GGA-PBEsol run on interstitial N at the 52.2° Σ75 asymmetric GB in bcc Mo with (3 -4 0)/(2 -11 10) planes, rank 104 among 147 sites, lowest MLIP energy first, solute density 0.67 nm⁻² (remark: not checked against measurements) finished: segregation energy from its most stable site in bulk Mo (negative if bound) = -0.65 eV